Calculations on Pt at an interstitial site in sapphire (Al$_{2}$O$_{3}$) (total magnetic moment 0 μB for q = +4 and 1 μB for q = +3) with r2SCAN meta-GGA (remark: the same atoms are lower as another defect; an unsure charge correction; this method missed its lab check) yield a transition level above valence band (+4/+3) of 1.40 eV and a transition level below conduction band (+4/+3) of 5.75 eV.
Calculations on diffusion of the Al vacancy along the coincidence interface of NiAl(110) with O-terminated α-quartz SiO2(0001) (15:8 surface unit cells, twist angle 30°, in-plane strain in SiO$_{2}$ of 2.9% and 0.8%) with DFT (PBEsol) (remark: the same calculation in r2SCAN missed its lab check; an idealized interface) yield a segregation energy from the same defect in bulk NiAl (negative if bound) of -1.22 eV.
Calculations on the band of the O-H stretch of OH bonded to two Zn (one mode per cell) at the reacting site before the step O-H* + Si(OEt)4 → O-Si(OEt)3* + EtOH on amorphous InGaZnO$_{4}$ slab bearing 6.9 OH per square nanometer of surface (1.2 nm² supercell) with r²SCAN+rVV10 (remark: not checked against measurements; one small patch, and a learned potential made the glass) yield an infrared intensity (per cell, field normal to the surface) of 13 km/mol.
With rev-vdW-DF2, we obtain for HCN on Si-precovered (7.9 nm⁻²), Si-terminated TaSi$_{2}$(10$\bar{1}$2) (1.53 nm² surface supercell) a shortest bond from adsorbate C to surface Si of 1.90 Å, a shortest bond from adsorbate C to surface Ta of 2.36 Å, a shortest bond from adsorbate N to surface Si of 1.77 Å, a shortest bond from adsorbate N to surface Ta of 2.40 Å, a C-H bond length within the adsorbate of 1.10 Å and a C-N bond length within the adsorbate of 1.33 Å.
With r²SCAN+rVV10 on rescaled r²SCAN geometries, we obtain for P at an interstitial site in Ta$_{2}$N (P$\bar{3}$1m) (most stable site, P replaces N and kicks it off its lattice site, P bonded to 6 Ta, displaced N off-lattice, P referenced to P2 gas) (remark: not checked against measurements; the lowest interstitial has a host atom off its site, which may take a high barrier to reach; in the undisturbed crystal it would dissolve less, bind to vacancies more strongly and perhaps move faster) a solution energy (without zero-point energy) of 1.20 eV and a solution energy (with zero-point energy from r2SCAN) of 1.26 eV.
Calculations on the reaction SiH$_{3}$OC(CH$_{3}$)(CHC(CH$_{3}$)(O))* → acac* + SiH$_{3}$* on Ni/Si-terminated NiSi(010) (axes b < a < c) (acac: acetylacetonate) with harmonic transition-state theory on RPBE//rev-vdW-DF2 (remark: a lower, chelated state may have been missed) yield a log10 of the forward rate constant in s⁻¹ (200 °C) of 8.6, a log10 of the forward rate constant in s⁻¹ (300 °C) of 9.6 and a log10 of the forward rate constant in s⁻¹ (400 °C) of 10.3.
Calculations on Ge on Al's site next to a vacancy of N in wurtzite AlN (P63mc) (net spin 0 μB at charge +2 and 1 μB at charge +1) with r2SCAN meta-GGA (remark: such barriers missed their lab check, and real ones can be far lower) yield a Marcus capture barrier (electron capture at charge +2) of 0.66 eV, a classical capture barrier from the configuration-coordinate curves (hole capture at charge +1) of 0.83 eV and a Marcus capture barrier (hole capture at charge +1) of 0.52 eV.
With DFT (PBEsol), we obtain for Al-P co-doped m-HfO$_{2}$ (P21/c), 9.38 cat% Al and 9.38 cat% P (σ = 0, single SQS configuration, Hf$_{26}$Al$_{3}$P$_{3}$O$_{64}$) (remark: not checked against measurements) a mean optical permittivity of 4.61.
With r²SCAN on r²SCAN+rVV10 geometries, we obtain for a surface Ni atom (bonded to H and 9 Ni, and to S of the adsorbate; 0.1 Å above the adsorbate-free surface's top heavy atom) beside reacted EtSH (split into C2H5S (on Ni) and H (on Ni)) on clean (111) surface of nickel (surface coverage 1.20 nm⁻²) (remark: other products may be lower) a Bader charge of Ni (ground state) of 0.13 e, a Bader charge of Ni (with the core hole, counting its charge) of 0.29 e, a local spin moment of Ni (ground state) of 0.45 μB and a local spin moment of Ni (with the core hole) of -0.01 μB.
Calculations on Mn replacing Al at the coincidence heterointerface of Al$_{3}$Sc(111) and the N-terminated (0001) face of WC-prototype TaN (A = 0.87 nm² per solute, coincidence lattice of 1:4 surface meshes, azimuthal rotation 0°, TaN strained by -1.6% and -1.6%) with r2SCAN meta-GGA (remark: this method missed its lab check; an idealized interface, with no sites tried inside the TaN; the conductor would break within itself first; the fracture surfaces are metastable) yield a Rice-Wang change in the work of separation per solute atom (negative if embrittling) (solute on the Al3Sc fracture surface) of 0.40 eV and a change in the work of separation per area (solute on the Al3Sc fracture surface) of 0.07 J/m².
With r²SCAN+rVV10 with HSE06 band edges, we obtain for O at an interstitial site in GeAsSe (Pnna) (remark: a lower state may be missing; the guest may have taken a host atom's site) a highest stable charge of 2 e.
With r²SCAN ΔSCF on r²SCAN+rVV10 geometries, we obtain for an S atom (in SH; bonded to H, and to 2 La of the surface; accepting an H bond from O) of the adsorbed product of the step OH* + H2S → SH* + H2O on hydroxylated (0001) surface of hexagonal La$_{2}$O$_{3}$ with 10.0 OH groups per nm² (surface coverage 0.83 nm⁻²) (remark: not checked against measurements; one of several forms of this termination; the surface is metastable, as it has a lower form; the product may have lower forms; a little less sure, as it converged slowly) a core-level S 2p3/2 binding-energy shift (relative to S bonded to 2 H in gaseous H2S) of -4.88 eV and a final-state (screening) part of the S 2p3/2 shift (relative to S bonded to 2 H in gaseous H2S) of -2.41 eV.
With PBEsol ΔSCF on r²SCAN+rVV10 geometries, we obtain for a C atom (bonded to 3 H and N; one of 6 alike) of intact adsorbed SiH(NMe2)3 on clean (110) surface of tungsten (surface coverage 0.88 nm⁻²) (remark: its lab check passed, but had no case like this; at best metastable, as a reacted form is lower) a core-level C 1s binding energy (from the Fermi level, calibrated to one measured line) of 285.57 eV.
Calculations on P on 1L 1T-HfS$_{2}$ (one adsorbed atom) with r²SCAN+rVV10 (remark: not checked against measurements) yield an adsorption energy from the free atom (negative if bound) of -1.166 eV.
Calculations on an Al atom (bonded to 3 O at 1.76 to 1.86 Å and 1 Al at 2.77 Å; 1.5 Å from the defect's centre; 2.0 Å into the amorphous Al2O3 from the interface) at an O vacancy (charge 0; 2.1 Å into the amorphous Al2O3 from the interface) in a stack of Al$_{2}$O$_{3}$ on In$_{3}$GaZn$_{2}$O$_{8}$ (both amorphous) with HSE06 ΔSCF (remark: atoms' shifts narrowly missed their lab check; one small model of the interface; the frozen core made Al's shifts 12% off in test molecules) yield a core-level Al 2p binding-energy shift (relative to the mean line inside the amorphous Al2O3 without the defect) of -1.00 eV.
With DFT-LDA, we obtain for wurtzite-type Zn$_{0.67}$Mg$_{0.33}$O containing 4.17 at.% substitutional selenium on an anion basis (unstressed single-domain crystal, disorder represented by a single Zn$_{32}$Mg$_{16}$O$_{46}$Se$_{2}$ quasirandom cell) (remark: not checked against measurements) a piezoelectric constant e33 of 1.50 C/m², a piezoelectric constant e31 of -0.64 C/m², a piezoelectric constant e15 of -0.48 C/m² and a piezoelectric constant e31,f of a clamped film of -1.48 C/m².
Calculations on the vapor-phase oxidative addition (OA) step Ru(CO)$_{4}$ + HF → RuHF(CO)$_{4}$ with transition-state theory with Eckart tunneling on CCSD(T)//ωB97X-D3(BJ) (remark: the same calculation in ωB97M-V missed its lab check on rates; may be far slower at low pressure; its basis overbinds saddles with such heavy atoms, so the barrier is probably too low) yield a log10 of the rate constant in cm³ molecule⁻¹ s⁻¹ (100 °C, high-pressure limit) of -23.5, a log10 of the rate constant in cm³ molecule⁻¹ s⁻¹ (200 °C, high-pressure limit) of -21.3, a log10 of the rate constant in cm³ molecule⁻¹ s⁻¹ (300 °C, high-pressure limit) of -19.9 and a log10 of the rate constant in cm³ molecule⁻¹ s⁻¹ (400 °C, high-pressure limit) of -18.8.
Calculations on interstitial Co in amorphous Zn$_{2}$SiO$_{4}$ (net charge +1, Fermi energy at midgap, cell average over ground-state sites) with r2SCAN meta-GGA (remark: not checked against measurements; a learned potential made the glass; charge or spin leaves the guest in some cells) yield a solution energy (against bulk Co) of 0.36 eV and a solution energy (against a free Co atom) of -4.27 eV.
Calculations on a Zn atom (neighbours O at 2.00, 2.01, 2.02 and 2.16 Å; H at 1.77 Å; nearest metal Zn at 2.92 Å; 1.77 Å from the defect) at interstitial H (charge -1; as H on metal; nearest metals Zn at 1.8 Å, Zn at 1.8 Å, Zn at 2.6 Å, Zn at 2.8 Å and Zn at 2.8 Å) in non-crystalline Ga-Zn oxide of metal composition Ga:Zn = 1:5 with r2SCAN meta-GGA (remark: such values missed their lab check; a learned potential made the glass; usually not the lowest form at this charge) yield a quadrupole coupling C_Q of ⁶⁷Zn of -4.3 MHz and a field-gradient asymmetry η of 0.53.
With RPBE on r²SCAN+rVV10 geometries, we obtain for a polar Pca2_1 Hf$_{0.5}$Zr$_{0.5}$O$_{2}$(001) slab between the Ti faces of two TiN(111) electrodes shorted together (8 cation planes thick, ordered alloy, rock-salt TiN strained to fit the film, single domain, polarization counted from cubic fluorite, with Sn in place of all the outermost cations at its top interface) (remark: not checked against measurements; an interface reacted) a difference between the polarities in the two interfaces' mean electron barrier (polarized up minus down) of -0.21 eV and an energy difference between the polarities (polarized up minus down) of -1.17 J/m².
Calculations on an O atom (neighbours In at 2.02 Å (which has 5 O), In at 2.13 Å (6 O), In at 2.16 Å (5 O), In at 2.51 Å (5 O); 2.73 Å from the defect) at an O vacancy holding one H (charge +1; as H on metal; the missing O was bonded to 2 In, 1 Ga and 1 Zn; nearest metals Ga at 1.8 Å, Zn at 2.1 Å, In at 2.2 Å, In at 2.5 Å and In at 3.4 Å) in In-Ga-Zn oxide (amorphous, 3:2:1 metal atomic ratio) with LAK ΔSCF on r²SCAN geometries (remark: not checked against measurements; a learned potential made the glass; without the cell's charged background, about 0.2 eV higher per unit of positive charge) yield a core-level O 1s binding-energy shift (relative to its element's mean in the defect-free film) of 0.44 eV.
With HISS, we obtain for V_O near the m-HfO$_{2}$(001)/a-SiO$_{2}$ interface (6.0 Å into the amorphous SiO2 from interface 1, total charge 0, reaction: Si-Si + HCl → Si-Cl + H-Si) (remark: one path at one site in one model; the reactants have a lower arrangement; not checked against measurements) a forward barrier of 1.43 eV and a reaction energy (final less initial state) of -0.72 eV.
With transition-state theory with Eckart tunneling on PW6B95-D3(BJ)//ωB97X-D3(BJ), we obtain for the gas-phase protolysis SiF(NH2)3 + NH3 → Si(NH2)4 + HF (remark: the same calculation in ωB97M-V missed its lab check on rates; part of the path wasn't followed, so the barrier may be higher) a log10 of the rate constant in cm³ molecule⁻¹ s⁻¹ (100 °C, high-pressure limit) of -28.4, a log10 of the rate constant in cm³ molecule⁻¹ s⁻¹ (200 °C, high-pressure limit) of -25.4, a log10 of the rate constant in cm³ molecule⁻¹ s⁻¹ (300 °C, high-pressure limit) of -23.5 and a log10 of the rate constant in cm³ molecule⁻¹ s⁻¹ (400 °C, high-pressure limit) of -22.1.
With DD-r²SCAN, we obtain for the complex formed by N substituting for O and Nb substituting for Sn in rutile SnO$_{2}$ (P4$_{2}$/mnm) (most stable configuration of each charge state) (remark: not checked against measurements) a lowest principal value of the elastic dipole (positive if it expands the crystal) (charge 0) of -1.1 eV, a middle principal value of the elastic dipole (positive if it expands the crystal) (charge 0) of -0.2 eV and a highest principal value of the elastic dipole (positive if it expands the crystal) (charge 0) of 2.7 eV.